DFT results

| formula | system | theory | remark | Zn 1s binding energy shift in the initial-state approximation, relative to the Zn mean in the pristine film [eV] | initial-state Zn 1s core-level shift (CLS) from the same atom's binding energy in the pristine structure [eV] |
|---|---|---|---|---|---|
| amorphous InGaZnO<sub>4</sub> | Zn atom (bonded to 5 O; 3.22 Å from the defect) at an O vacancy holding one H (charge +1; as H on metal; the missing O was bonded to 2 Ga and 1 Zn; nearest metals Ga at 1.8 Å, Zn at 2.0 Å, Ga at 2.8 Å, Zn at 3.2 Å and In at 3.3 Å) | DFT (r2SCAN) | not checked against measurements; a learned potential made the glass; without the cell's charged background, about 0.2 eV higher per unit of positive charge; with the core hole its sign may differ | -0.20 | -0.04 |